Computed values

Mn4Fe3Al (Immm); MACE-MPA-0 (machine-learned potential) (remark: without LO-TO splitting); highest optical phonon frequency at Γ: 338 cm⁻¹